{"formula": "ZnAg2La6 (10-10) surface", "sg": "P-3m1, #164", "case": "d_slab = 14.1 Å", "xc": "r²SCAN", "mean NN distance [angstrom]": 3.167, "height difference between the highest and lowest nuclei in the film [angstrom]": 13.67, "shortest interatomic contact [angstrom]": 3.053}
{"formula": "SnLiRbCl6 (11-20) surface", "sg": "P312, #149", "case": "d_slab = 6.5 Å", "xc": "HSE", "ionization potential (IP) [eV]": 8.40}
{"formula": "PbSr2 (001) surface", "sg": "Pnma, #62", "case": "d_slab = 5.0 Å", "xc": "DFT-LDA", "remark": "doubtful: it includes the strain energy of another functional's geometry", "E_surf [J m⁻²]": 0.65}
{"formula": "CrNb4Si3 (101) surface", "sg": "I4/mcm, #140", "case": "d_slab = 4.4 Å", "xc": "GGA-PBEsol", "electronic DOS in a window of about ±0.2 eV centered on the Fermi energy [states/eV per atom]": 0.829}
{"formula": "Bi2VTi4 (101) surface", "sg": "I4/mcm, #140", "case": "d_slab = 11.4 Å", "xc": "GGA-PBEsol", "net spin moment [Bohr magnetons per atom]": 0.08}
{"formula": "Rh3W", "sg": "P63/mmc, #194", "xc": "BEEF-vdW", "electronic DOS in a window of about ±0.4 eV centered on the Fermi energy [states/eV per atom]": 0.755}
{"formula": "Pt8Mg (110) surface", "sg": "I4/mmm, #139", "case": "d_slab = 17.6 Å", "xc": "rev-vdW-DF2", "remark": "doubtful: it includes the strain energy of another functional's geometry", "E_surf [J m⁻²]": 2.23}
{"formula": "HCuTlSO5", "sg": "P21/m, #11", "xc": "r2SCAN0", "calculated HOMO-LUMO gap [eV]": 5.181, "largest local spin magnetic moment μ_spin [μB]": 0.802}
{"formula": "Ca2CoC", "sg": "I-42d", "xc": "GGA-PBEsol", "electronic DOS in a window of about ±0.4 eV centered on the Fermi energy [states/eV per atom]": 0.604}
{"formula": "Ni6Zn2C", "sg": "Fm-3m", "case": "(111) surface, 16.6 Å film", "xc": "PBEsol+DMFT", "largest paramagnetic-state d-shell local moment at long times [μB]": 0.084, "max. d-shell μ_inst [μB]": 1.007, "ratio of the quasiparticle effective mass to the band mass": 1.335}
{"formula": "CeRuSn", "sg": "C2/m", "case": "(001) surface, 14.4 Å film", "xc": "r²SCAN", "remark": "doubtful: the average over energy may be far from the value at the Fermi level itself, and can even change the other way", "electronic DOS in a window of about ±0.2 eV centered on the Fermi energy [states/eV per atom]": 0.898}
{"formula": "InAl3SbAs3", "sg": "Pmm2", "xc": "HSE", "volume [A^3/atom]": 25.7}
{"formula": "NbO-type WN (110) surface", "case": "d_slab = 3.9 Å", "xc": "rMS-RPBEl", "work function Φ [eV]": 3.59, "lab value": "WN (phase not stated): work function = 5 eV"}
{"formula": "ordered In0.5GaAl0.5O3", "sg": "C2/c, #15", "xc": "HISS", "calculated band-gap energy [eV]": 4.97}
{"formula": "CuY2As2 (11-20) surface", "sg": "P63/mmc, #194", "case": "d_slab = 4.1 Å", "xc": "SOGGA", "work function Φ [eV]": 3.65}
{"formula": "ordered Mg0.5Hg0.5Se0.5Te0.5", "sg": "Pmm2, #25", "case": "neutral Hg vacancy, 32-atom supercell", "xc": "HLE17", "calculated largest eigenvalue gap in the neighborhood of the Fermi level [eV]": 1.191, "calculated HOMO-LUMO gap [eV]": 0.000}